Within r2SCAN, orthorhombic SrGe6N8 [Imm2] is found to have a shear modulus of elasticity of 72.8 GPa, a modulus of elasticity in tension of 181 GPa, a negative ratio of transverse to axial strain of 0.25, a density ρ of 5.17 g/cc, a hydrostatic bulk modulus of 118 GPa and an A^U of 0.30.

Co3(PO4)2·H2O [P21/c] was studied in r²SCAN+U, where its shear modulus of elasticity equals 30.4 GPa, its modulus of elasticity in tension equals 80.1 GPa, its negative ratio of transverse to axial strain equals 0.32, its density ρ equals 3.58 g/cc, its hydrostatic bulk modulus equals 71.5 GPa and its A^U equals 0.21.

triclinic Ni2FeGeO6 [P1] was studied in r²SCAN+U, where its shear modulus of elasticity equals 93.7 GPa, its modulus of elasticity in tension equals 245 GPa, its negative ratio of transverse to axial strain equals 0.31, its density ρ equals 5.90 g/cc, its hydrostatic bulk modulus equals 212 GPa and its A^U equals 0.18.

Li4TaNb3O12 [R3] was studied in r2SCAN, where its shear modulus of elasticity equals 72.4 GPa, its modulus of elasticity in tension equals 181 GPa, its negative ratio of transverse to axial strain equals 0.25, its density ρ equals 5.34 g/cc, its hydrostatic bulk modulus equals 120 GPa and its A^U equals 0.11.

In experiments on BPN3H9 (P21/c), the density is 1.13 g/cm³ (single crystal, X-ray density, X-ray diffraction). Within r²SCAN+rVV10, monoclinic BPN3H9 [P21/c] is found to have a shear modulus of elasticity of 6.1 GPa, a modulus of elasticity in tension of 15.6 GPa, a negative ratio of transverse to axial strain of 0.27, a density ρ of 1.26 g/cc, a hydrostatic bulk modulus of 11.2 GPa and an A^U of 2.0.

Within r2SCAN, cubic Zr3Zn3C [Fd-3m] is found to have a shear modulus of elasticity of 83.5 GPa, a modulus of elasticity in tension of 207 GPa, a negative ratio of transverse to axial strain of 0.24, a density ρ of 7.08 g/cc, a hydrostatic bulk modulus of 134 GPa and an A^U of 0.00.

Within r2SCAN, tetragonal NbPd4Au3 [I4/mmm] is found to have a shear modulus of elasticity of 52.4 GPa, a modulus of elasticity in tension of 143 GPa, a negative ratio of transverse to axial strain of 0.36, a density ρ of 14.3 g/cc, a hydrostatic bulk modulus of 176 GPa and an A^U of 0.61.

Within r2SCAN, rhombohedral Ti3Nb3Sn2 [R32] is found to have a shear modulus of elasticity of 37.7 GPa, a modulus of elasticity in tension of 104 GPa, a negative ratio of transverse to axial strain of 0.38, a density ρ of 7.49 g/cc, a hydrostatic bulk modulus of 143 GPa and an A^U of 0.63.